compound & symmetry & case & functional & remark & result & observed \\
\hline
Ru3Ga & Fm-3m & - & vdW-DF-cx & - & density of electronic states g(E) within roughly 0.2 eV on either side of the Fermi level 0.945 states/eV per atom; mean Fermi speed 2.229 10⁵ m/s; spin polarization around the Fermi energy -14.37 %; largest local spin magnetic moment μ_spin 0.904 μ_B & - \\
Al1 Mg2 Na1 S3 Se1 & Cm, monoclinic & -2% (010) biaxial strain & PBEsol & doubtful & harmonic mean of the directional hole effective masses 1.539 m_0 & - \\
TiCo2IrSi5 & P3m1 & - & PET-OMat-S (machine-learned potential) & - & incompressibility 168 GPa & - \\
Co2 Si2 Zr1 & I4/mmm, tetragonal & +1.5% (100) biaxial strain & r2SCAN+rVV10 & - & calculated VBM–CBM gap 0.00 eV & - \\
wurtzite-kesterite CZSiS & - & - & revPBE0 & - & calculated VBM–CBM gap 3.86 eV & Cu2ZnSiS4 (α, orthorhombic): band gap = 3.04 eV \\
Br6 In2 K1 Sc1 & R3, rhombohedral & R3 ordered phase, 80% dissimilar pairs & HSE06 & doubtful: a label or description may not fit the structure that was computed & relative energy vs. the R3 ordering with 100% heteroatomic pairs 0.623 meV/atom & - \\
Ag12 In3 Ni1 & P4/mmm, tetragonal & - & LDA & - & density of electronic states g(E) within roughly 0.4 eV on either side of the Fermi level 0.377 states/eV per atom & - \\
ThZrTiO6 & Cm & -0.8% uniaxial strain along [100] & MACE-MPA-0 (machine-learned potential) & - & average volume per atom 14.2 A^3/atom & - \\